First-principles data

compound  space group  case  method  result
magnesium ruthenium arsenide MgRuAs  P-62m, hexagonal  -  DFT (r2SCAN)  unit-cell parameter a 6.707 Å; c-axis lattice parameter 3.598 Å; crystal density 7.120 g/cm^3; ⟨dNN⟩ 2.561 Å; smallest interatomic separation 2.463 Å
La-Cu-Ga-Sn compound La2Cu4Ga3Sn  C222, orthorhombic  -  DFT-PBEsol  unit-cell parameter a 6.031 Å; b lattice parameter 6.043 Å; c-axis lattice parameter 10.18 Å
Bi2Sb2STe5  P2/m  -  HSE06+D3  unit-cell parameter a 7.358 Å; b lattice parameter 4.253 Å; c-axis lattice parameter 10.47 Å; crystal density 6.940 g/cm^3; ⟨dNN⟩ 2.996 Å; angle between the a and c axes of the conventional cell 103.6 degrees
gold zinc germanide AuZnGe  F-43m, cubic  Hg atom occupying an Au lattice site, substituted fraction x = 1/8  DFT (r2SCAN)  unit-cell parameter a 6.103 Å; doped-site bond distance d_avg, averaged over the 8 nearest neighbours 2.737 Å; change in average atomic volume 1.341 %